{"compound": "unsupported (101) nanosheet comprising 8 cationic layers of orthorhombic Pca21-HfO2", "system": "polar axis: c, surface substitution: one O by 2 F, substitutions per face: 1, cell area: 36 Å²", "method": "r2SCAN+rVV10", "remark": "not checked against measurements; includes the effect of the field from its faces' net charge; it may have no barrier to the lower form; only metastable", "excess energy over the most stable geometry identified for the same slab [meV per cation]": 64}